At the DFT-LDA level, a bilayer of GaSe-type GaInSe2 (Se-In-Ga-Se from the bottom) on GaSe-type GaInSe2 (Se-Ga-In-Se from the bottom) in AbbA AbbA stacking (sites lettered from the bottom, anions in capitals) (remark: not checked against measurements) shows a ΔE vs. AbbA BccB stacking of 64.65 meV per unit cell and a van der Waals gap (distance between facing atomic planes) of 3.687 Å.
At the ωB97X-D3(BJ) level, the reactant complex of the gas-phase protolysis Al(CH3CH(CH3)O)(CH3)2 + CH3CH2OH → Al(CH3CH(CH3)O)(CH3CH2O)(CH3) + CH4 (singlet) shows a H-C bond distance (bond that forms during the reaction) of 3.52 Å and a Mayer bond order of the new H–C bond made by the reaction of 0.00.
According to r²SCAN+rVV10 on rev-vdW-DF2 geometries, an ordered monolayer of the silanetriol C6H8O3Si (O-H* + R-Si(OH)3 → O-Si(OH)2R* + H2O, R = phenyl) on monoclinic ZrO<sub>2</sub>(-111) hydroxylated to 4.5 bridging OH nm⁻² (remark: not checked against measurements; the silanes aren't cross-linked; a small difference, which magnifies errors; at one density or more, includes a rearrangement of the surface; at one density or more, protons moved, so the layer isn't quite the equation's product) has a differential reaction energy per molecule from 2.25 to 4.51 molecules/nm² (negative = favorable) of -1.0 eV.
According to rev-vdW-DF2, CH<sub>3</sub>N(CH<sub>3</sub>)CH<sub>2</sub>CH<sub>2</sub> adsorbed on the Al-terminated Ni<sub>2</sub>Al<sub>3</sub>(10-11) surface (remark: this method missed its lab check) has a reaction energy to form it from the gases CH<sub>4</sub>, NH<sub>3</sub> and H<sub>2</sub> of 1.83 eV.
According to r2SCAN meta-GGA, a Zn atom (bonded to 3 O and 1 H; to 5 O without the defect; 1.76 Å from the defect) at an O vacancy holding one H (charge -1; as H on metal; the missing O was bonded to 1 In and 3 Zn; nearest metals Zn at 1.8 Å, Zn at 2.0 Å, Zn at 2.2 Å, In at 2.7 Å and Zn at 3.0 Å) in amorphous In-Zn oxide (In:Zn = 1:5) (remark: not checked against measurements; a learned potential made the glass; it may ionize in a larger cell; metals trap two of the electrons, and in HSE06 such forms are almost never as stable as charge +1; includes a lasting rearrangement of the glass; without the cell's charged background, about 0.2 eV higher per unit of positive charge; with the core hole its sign may differ) has an initial-state zinc 1s core-electron binding energy minus its mean value in the film without defects of 1.05 eV and an initial-state Zn 1s core-level binding energy shift relative to the same atom in the defect-free structure of 1.10 eV.
At the r²SCAN+rVV10 level, the reaction O-H* + Nb(OEt)5 → O-Nb(OEt)4* + EtOH (first ligand exchange) on (101) surface of α-cristobalite SiO<sub>2</sub> with 4.9 Q³ silanols per nm² (1.63 nm² cell) shows a Nb–O interatomic distance for the new bond in the product structure of 1.95 Å.
According to r2SCAN meta-GGA, a platinum atom occupying a magnesium lattice site (PtMg) in B1 MgO (net spin 2 μB at charge 0 and 1 μB at charge -1) (remark: such values missed their lab check) has a PL band width W(0 K) for hole capture by the -1 state of 0.68 eV.
At the detailed balance with unit sticking on r²SCAN+rVV10//rev-vdW-DF2 level, Ru(C2H5)Cp(CO)2 adsorbed on Ru(10-11) (remark: the same calculation in rev-vdW-DF2 missed its lab check on binding energies; some starts fell apart, so it may be short-lived) shows a log10 of the rate constant for desorption in s⁻¹ at 200 °C of -24.6, a log10 of the rate constant for desorption in s⁻¹ at 300 °C of -16.8 and a log10 of the rate constant for desorption in s⁻¹ at 400 °C of -11.3.
According to rev-vdW-DF2, a 4-atom Sb cluster on bare Si(100), with buckled dimers (p(2×2)) (lowest form found, unreacted with the surface) (remark: the same calculation in r2SCAN+rVV10 missed its lab check) has an average binding energy per atom of the supported cluster, free-atom reference (positive = bound) of 3.57 eV and a dissociation energy into adsorbed 2-atom and 2-atom clusters of -0.63 eV.
At the DFT (PBEsol) level, a superlattice of alternating (111) layers of rock-salt MgO and CaO (2 and 2 cation planes in turn, stress-free, space group R-3m, pseudocubic axes a ≤ b ≤ c, single domain at 0 K and fixed strain) (remark: not checked against measurements; r2SCAN+rVV10 misses the rise in permittivity seen in real (Be,Mg)O films) shows an out-of-plane ε<sub>r</sub> between E = ±1 MV/cm of 13.7, a dielectric polarisation induced along the layer normal by a 1 MV cm⁻¹ field of 1.13 μC cm⁻² and a stored energy density at an out-of-plane field of 1 MV/cm of 0.56 J/cm³.
According to PBEsol on HSE06 geometries, Au on Ga's site in wurtzite GaN in P63mc (charge -1, spin 1/2, about C3v symmetry, nucleus: Au with 4 N at 2.15 to 2.22 Å, part of the defect and with the most spin) (remark: transition-metal guests' couplings missed their lab check; the orbital term is left out, and may be large) has a ¹⁹⁷Au Fermi contact term a<sub>iso</sub> of -57.0 MHz and a dipolar part T of the ¹⁹⁷Au hyperfine coupling (A∥ = a<sub>iso</sub> + 2T) of 23.9 MHz.
According to r²SCAN+rVV10, the band of the skeletal bend at C bonded to three C and Ru (mixed with the rock of CH3 bonded to C; the highest in wavenumber of 3 such; one mode per cell) at the reacting site after the step Ru(dmbd)(CO)3 → Ru(dmbd)(CO)2* + CO* (dmbd = 2,3-dimethylbutadiene) on bare W(110) (1.1 nm² cell) (remark: the product may have lower forms) has a contribution of the assigned motion to the band of 48 %.
At the HSE06 on r²SCAN geometries level, a Zn atom (neighbours O at 1.87, 1.94 and 2.01 Å; H at 1.63 Å; nearest metal Ga at 3.00 Å; 1.63 Å from the defect) at interstitial H (charge -1; as H on metal; nearest metals Zn at 1.6 Å, Zn at 1.7 Å, Zn at 2.8 Å, Ga at 3.0 Å and Zn at 3.1 Å) in Ga-Zn-O in the amorphous phase (Ga:Zn at. ratio 2:1) (remark: such values missed their lab check; a learned potential made the glass; usually not the lowest form at this charge) shows a QCC C_Q for Zn-67 of -14.5 MHz and a η<sub>Q</sub> of 0.80.
According to r2SCAN meta-GGA, an extra Br atom in amorphous Ru50Ta50 (mean over cells) (remark: not checked against measurements; a site's energy may be too low, if the glass itself settled; a most stable site has a host atom moved to another place, and a lower one may have been missed; a learned potential made the glass) has a ZPE correction to E<sub>s</sub> at the most stable site from Br<sub>2</sub> gas of 0.02 eV.
According to rev-vdW-DF2, an atomic H adsorbate on the Al termination of RuAl(100) after preadsorption of N(CH<sub>3</sub>)<sub>2</sub> to a surface density of 3.7 per nm² (1.07 nm² cell) (remark: this method missed its lab check on clean surfaces; the layer has a lower arrangement that the search missed) has a formation energy referenced to gas-phase H<sub>2</sub> of -0.22 eV and a ΔE<sub>ads</sub> relative to the clean surface (positive = weaker adsorption) of -0.03 eV.
According to PBEsol on HSE06 geometries, Al on Sn's site next to Al on Sn's site in rutile SnO2 in P42/mnm (charge 0, spin 1, about C1 symmetry) (remark: not a gapped ground state in this method) has an integrated spin density summed over all Al sites of -0.02 electrons, an integrated spin density summed over all O sites of 2.05 electrons and an integrated spin density summed over all Sn sites of -0.04 electrons.
At the scalar-relativistic r²SCAN level, the Hf–Tl pair (neutral atoms, isolated) (lowest electronic state found, spin-unrestricted) shows a N<sub>α</sub> − N<sub>β</sub> at R = 0.45 Å of 1, a N<sub>α</sub> − N<sub>β</sub> at R = 0.5 Å of 3, a N<sub>α</sub> − N<sub>β</sub> at R = 0.6 Å of 3, a N<sub>α</sub> − N<sub>β</sub> at R = 0.7 Å of 3, a N<sub>α</sub> − N<sub>β</sub> at R = 0.8 Å of 3 and a N<sub>α</sub> − N<sub>β</sub> at R = 0.9 Å of 3.
At the r²SCAN ΔSCF on r²SCAN+rVV10 geometries level, a surface N atom (bonded to 5 Ti, and to Si of the adsorbate; 0.3 Å above the adsorbate-free surface's top heavy atom) beside the adsorbed product of the step SiMe3(NHSiMe3) → SiMe3* + NHSiMe3* on bare TiN(100) surface (coverage 0.86 per nm²) (remark: its lab check passed, but had no case like this; the program warned about the relaxation's electronic state; the product may have lower forms) shows a N 1s core-level binding energy relative to E<sub>F</sub> (calibrated against one experimental peak) of 397.62 eV, a nitrogen 1s core-electron binding energy shift (ΔCEBE) from the same level in the substrate of 0.40 eV, an initial-state N 1s chemical shift referenced to the substrate signal of 0.08 eV and a final-state relaxation term in BE(N 1s) − BE(substrate N 1s) of 0.32 eV.
At the dielectric-dependent r²SCAN hybrid on r²SCAN geometries level, Zn_i at the P-terminated core of the Lomer dislocation in GaP in No. 216 (Burgers vector 1/2⟨110⟩, line along ⟨110⟩, glide plane (001), core structure: 5/7 ring, one defect per 15.4 Å of line) (remark: the same calculation in r2SCAN missed its lab check in Si; may be much too strong, as the cell's other dislocations add to the shear; the crystal between the cell's cores is strongly sheared) shows a defect–dislocation binding energy at midgap E<sub>F</sub>, q = 0 at the core and q = +2 in the bulk, positive for attraction of 1.58 eV.
At the LDA on PBEsol geometries level, phosphorus atoms randomly occupying aluminum lattice sites in Al<sub>3</sub>Sc in No. 221 (5.8 per 100 lattice sites, or 8% of the Al sites) shows an electronic density of states at the Fermi energy, N(E<sub>F</sub>) of 0.37 states/(eV atom).
According to PW6B95-D3(BJ)//ωB97X-D3(BJ), the reactant complex of the gas-phase protolysis Cu(dmap)2 + N2H4 → Cu(NH2NH)(dmap) + Hdmap (doublet; Hdmap: 1-dimethylamino-2-propanol, dmap: 1-dimethylamino-2-propoxide) (remark: not checked against measurements) has an enthalpy relative to the separated reactants at 298 K of -41.3 kJ mol⁻¹.
At the DD-PBE0 level, an O vacancy in amorphous In-La oxide (In:La = 5:1) (mean over sites) (remark: a learned potential made the glass; not checked against measurements; some of its traps are shallow in r2SCAN, and may ionise in a larger cell; at some sites another trap is over 1 eV lower) shows a (0/2+) CTL below the CBM of -0.11 eV, a CTL (+2/0) depth from the CBM, including any downhill hop at each charge of -0.20 eV and a +2/0 transition level below the conduction band, with both charges kept at one site of 0.02 eV.
According to PBE0-D3(BJ) on a saddle from the learned potential OrbMol-v2, the homogeneous gas-phase protolytic reaction between Co(CH<sub>2</sub>CHCH<sub>2</sub>)(CO)<sub>3</sub> and HI producing CoI(CO)<sub>3</sub> and CH<sub>3</sub>CHCH<sub>2</sub> (remark: not checked against measurements; DFT didn't confirm this saddle) has a triplet transition-state electronic energy versus separated reactants of 79.8 kJ mol⁻¹.
At the HSE06 hybrid DFT level, interstitial O near the interface of SiO2 on the polar faces of 4H-SiC (model 3) (2.8 Å into the amorphous SiO2 from interface 1, the Si face, (0001), of 4H-SiC against SiO2, bonded to 2 Si at charge 0, bonded to 2 Si at charge -2) (remark: one site in one model; the defect moves or rebonds away from this site; this method missed its lab check; includes rebonding) shows a total mass-weighted displacement, 0/-1 of 7.3 amu^½ Å.
According to RPBE//rev-vdW-DF2, SiCl<sub>4</sub>* dissociation to SiCl<sub>3</sub>* + Cl* on the Ti<sub>5</sub>Si<sub>3</sub>(0001) surface exposing both Si and Ti (remark: not checked against measurements; the program warned about an electronic state) has a ΔE<sub>rxn</sub> (species adsorbed separately) of -2.21 eV.
At the r²SCAN ΔSCF on r²SCAN+rVV10 geometries level, a C atom (in a molecule with no bond to the surface; bonded to 2 H and 2 C; one of 2 alike) of intact adsorbed 3-hexyne on amorphous HfO<sub>2</sub> surface with OH at an areal density of 6.7 nm⁻² (coverage 0.84 per nm²) (remark: its lab check passed, but had no case like this; one small patch, and a learned potential made the glass) shows a C 1s binding energy (referenced to the vacuum level of the adsorbate-free surface, calibrated to one measured line) of 290.17 eV.
At the r2SCAN meta-GGA level, one carbon atom introduced into the amorphous Ti<sub>35</sub>Si<sub>22</sub>N<sub>43</sub> structure (mean over cells, at the highest saddle of the easiest endless path) (remark: a learned potential made the glass) shows a distance from C to the nearest host atom of 1.81 Å and a number of nearest neighbors of C of 3.
According to r2SCAN meta-GGA, an O atom (neighbours Zn at 1.93 Å (which has 4 O), In at 2.05 Å (5 O), In at 2.13 Å (6 O); 3.23 Å from the defect) at an O vacancy (charge +2; the missing O was bonded to 3 Zn; nearest metals Zn at 2.1 Å, Zn at 2.2 Å, Zn at 2.8 Å, Zn at 2.8 Å and Zn at 3.2 Å) in In-Zn-O in the amorphous phase (In:Zn at. ratio 1:2) (remark: such values missed their lab check; a learned potential made the glass) has a C_Q(¹⁷O) of 3.20 MHz and a η<sub>Q</sub> of 0.54.
According to HSE06//r²SCAN+rVV10, the reaction 1/2 H2(g) → H(surface) on 14.9 H/nm² adsorbed on the initially bare 4H-SiC (11-20) surface (1.07 nm² cell) (remark: r2SCAN+rVV10 missed its lab check on metals) has an avg. reaction energy, zero to current coverage of -1.31 eV and a mean ΔE<sub>rxn</sub> from 11.2 nm⁻² up to this coverage of -1.33 eV.
At the LAK on r²SCAN geometries level, an O atom (bonded to 1 Ga and 3 Zn; 3.53 Å from the defect) at an O vacancy (charge 0; the missing O was bonded to 1 Ga and 2 Zn; nearest metals Ga at 1.5 Å, Zn at 1.5 Å, Zn at 2.1 Å, Ga at 3.2 Å and Zn at 3.4 Å) in Ga-Zn-O in the amorphous phase (Ga:Zn at. ratio 1:2) (remark: such values missed their lab check; a learned potential made the glass) shows a C_Q(¹⁷O) of 3.34 MHz.
According to rev-vdW-DF2, the reaction SiFI3* → SiFI2* + I* on Si-terminated Mo5Si3(110) (remark: not checked against measurements) has a ΔE<sub>rxn</sub> (species adsorbed separately) of -2.09 eV.
At the one-shot HSE06 on r²SCAN+rVV10 orbitals and geometries level, a freestanding Hf<sub>0.5</sub>Zr<sub>0.5</sub>O<sub>2</sub> membrane with (-111) faces and 6 cation layers, derived from the monoclinic P21/c polymorph (Hf and Zr in alternate planes, bare, doped with 1 Y for Hf and 1 interstitial H per 44 Å² cell, dopants in the second cation layer) (remark: the same calculation in r2SCAN+rVV10 missed its lab check) shows a ΔE<sub>seg</sub> of Y from the middle of the slab (favorable if < 0) of 0.023 eV per Y.